DFT results

Σ9 (771)/(-5-57)[1-10] asymmetric tilt grain boundary in diamond-cubic C
functional: DFT (r2SCAN)
remark: a lower structure may exist
shortest C-C distance: 1.44 Å

(32-53) twin boundary in WC-type WC
functional: DFT (r2SCAN)
shortest C-C distance: 1.45 Å
shortest C-W distance: 2.11 Å
shortest W-W distance: 2.55 Å

the Σ27 (115)[1-10] symmetric tilt grain boundary in rock-salt TiC
functional: DFT (r2SCAN)
shortest C-C distance: 1.39 Å
shortest C-Ti distance: 2.03 Å
shortest Ti-Ti distance: 2.88 Å